When the neutral point defect Al$_{As}$ (site 3 of 6) in InGa$_4$AlAs$_6$ (P3m1) (36 atoms/cell) is calculated with PBEsol, the computed gap between filled and empty levels is 0.000 eV.
We ran PBEsol on a neutral Li interstitial in Pb2SnSe3 (P-3m1) (24-atom cell) and found that its computed gap between filled and empty levels is 0.000 eV.
We ran PBE+D3(BJ) on the point defect Si$_{Ga}$ in 2H β-gallium(II) selenide (substitution level 1/16) and found that its computed gap between filled and empty levels is 0.000 eV.
We ran LDA on In substituting for Mo (next to 3 S and 3 Te) in Mo2SSeTe2 (P3m1) (1 in 8) and found that its computed gap between filled and empty levels is 0.000 eV.
When the point defect Al$_{Ge}$ (site 4 of 5) in SiGe$_7$ (Amm2) (substitution level 1/28) is calculated with rSCAN, the computed gap between filled and empty levels is 0.000 eV.
When Se substituting for Te (site 1 of 6) in BiSb5Te6 (P3m1) (1 in 18) is calculated with PBE+D3(BJ), the computed gap between filled and empty levels is 0.073 eV.
We ran SCAN on chalcopyrite copper indium diselenide and found that its computed gap between filled and empty levels is 0.000 eV.
When the neutral point defect V$_{N}$ (site 4 of 7) in Sc$_4$In$_2$AlN$_7$ (R3m) (42 atoms/cell) is calculated with PBEsol, the computed gap between filled and empty levels is 0.000 eV.
When the point defect P$_{Te}$ (next to 3 Mo) in WMoTe$_4$ (P-6m2) (substitution level 1/16) is calculated with HSE06 (remark: doubtful: the step to a band edge, which was taken from another method's bands, may not hold here), the computed gap between filled and empty levels is 0.000 eV.
When the neutral point defect V$_{Mo}$ (site 2 of 3) in WMo$_3$S$_8$ (Pmm2) (24 atoms/cell) is calculated with PBE+D3(BJ) (remark: doubtful: the moment doesn't fit the electron count, so bands are partly filled on this k-mesh), the computed gap between filled and empty levels is 0.000 eV.
We ran PBEsol+D3 on In$_3$PSb$_2$ (Cm) and found that its computed gap between filled and empty levels is 0.000 eV.
We ran HSE03 on Sb substituting for Te (site 5 of 5) in Cd5HgSTe5 (P3m1) (1 in 15) (remark: doubtful: the step to a band edge, which was taken from another method's bands, may not hold here) and found that its computed gap between filled and empty levels is 0.000 eV.
When the point defect Sn$_{Co}$ in Na$_3$CoO$_3$ (I-43m) (substitution level 1/4) is calculated with PBE (remark: doubtful), the computed gap between filled and empty levels is 0.082 eV.
We ran B3LYP on the point defect In$_{Si}$ in Sn$_3$GeSi$_2$N$_8$ (C2) (substitution level 1/4) and found that its computed gap between filled and empty levels is 0.000 eV.
When the point defect Sb$_{Ge}$ (site 2 of 2) in Ge$_3$SiO$_8$ (C2) (substitution level 1/6) is calculated with HSE06@PBE, the computed gap between filled and empty levels is 1.621 eV, the net spin moment of the cell is 1 μB and the largest spin moment on one atom is 0.187 μB.
We ran PBE on the point defect Sb$_{Pb}$ (site 3 of 4) in Pb$_4$SnS$_4$Se (R3m) (8.33% Sb doping) and found that its computed gap between filled and empty levels is 0.000 eV.
We ran LDA on Ge2STe (Pm) and found that its computed gap between filled and empty levels is 0.195 eV.
When In$_6$N$_2$As$_3$Sb (P3m1) is calculated with SCAN, the computed gap between filled and empty levels is 0.000 eV.
We ran LDA on a neutral Ga vacancy (site 1 of 2) in Ga3AlSb4 (Pmm2) (32-atom cell) and found that its computed gap between filled and empty levels is 0.000 eV.
We ran r2SCAN on the point defect Sn$_{In}$ (site 1 of 7) in In$_7$GaAs$_8$ (Pm) (14.3% Sn doping) and found that its computed gap between filled and empty levels is 0.000 eV.
We ran PBE+D3(BJ) on Mg$_3$SbBi (P3m1) (biaxially strained by -0.8% in the (0001) plane) and found that its computed gap between filled and empty levels is 0.034 eV.
We ran PBE0@PBE on the point defect C$_{N}$ (next to 3 Ge) in Ge$_3$Si$_3$N$_8$ (R3) (substitution level 1/16) and found that its computed gap between filled and empty levels is 3.075 eV, its net spin moment of the cell is 1 μB and its largest spin moment on one atom is 0.242 μB.
When the neutral point defect V$_{Ga}$ (site 2 of 3) in In$_3$Ga$_3$Al$_2$N$_8$ (Cm) (32 atoms/cell) is calculated with HSE06, the computed gap between filled and empty levels is 1.044 eV, the net spin moment of the cell is 3 μB and the largest spin moment on one atom is 0.589 μB.
We ran HSE06 on a neutral H vacancy in HCdOCl (P63mc) (32-atom cell) and found that its computed gap between filled and empty levels is 2.464 eV, its net spin moment of the cell is 1 μB and its largest spin moment on one atom is 0.847 μB.